formula, system, method, remark, result
V_O near the a-Al2O3/a-InGaZnO4 interface, "distance to interface 1 = 2.0 Å, in a-Al2O3, nearest neighbors 2 × Al, 1 × In", HSE06, one site in one model; one charge is only metastable; a lower structure may be missing; this method missed its lab check; includes rebonding, "vertical trap level E_T − E_V(a-InGaZnO4) for charge +1 → +2 1.47 eV; E_rel (q: +1 → +2, after the vertical transition) 1.99 eV; ΔQ between the relaxed geometries of charge states +2 and +1 13.0 amu^½ Å"
V_O near the a-SiO2/a-InGaZnO4 interface, "distance to interface 2 = 2.2 Å, in a-InGaZnO4, nearest neighbors 1 × Ga, 2 × Zn", HSE06, one site in one model; a metastable level; the glass itself may hold the carrier; this method missed its lab check; includes rebonding, "vertical trap level E_T − E_V(a-InGaZnO4) for charge +1 → 0 3.11 eV; E_rel (q: +1 → 0, after the vertical transition) 1.01 eV; vertical trap level E_T − E_V(a-InGaZnO4) for charge 0 → +1 0.21 eV; E_rel (q: 0 → +1, after the vertical transition) 1.89 eV; ΔQ between the relaxed geometries of charge states +1 and 0 22.5 amu^½ Å"